1T-Se2Sn (#164), neutral F interstitial, 27-atom cell, Sn-rich
functional: PBE+D3(BJ)
formation enthalpy: -1.52 eV

F12MnSb2 (#2), 2D slab, 1 layer
functional: LAK
magnetic moment: 0.33 μ_B/atom

Nb6PbSn (#200), neutral Nb-on-Sn antisite, 32-atom cell, from the pure elements
functional: PET-OMat-S (machine-learned potential)
formation enthalpy: 0.71 eV

Ga2In6S3Se5 (#6)
functional: PBE0
calculated largest eigenvalue gap in the neighborhood of the Fermi level: 2.079 eV
calculated E_gap (HOMO-LUMO): 2.079 eV